r2SCAN+rVV10 run on α-cristobalite SiO2(101) with 4.9 single silanols per nm², band of the bend of OH bonded to Si (mixed with the Si-O stretch of OH bonded to Si; motion of the slab's own bonds; one mode per cell) at the reacting site before the step O-H* + Hf(MeCp)2Me(OMe) → O-Hf(MeCp)2(OMe)* + CH4, 1.6 nm² cell (remark: such values missed their lab check in r2SCAN+rVV10) finished: harmonic wavenumber = 983 cm-1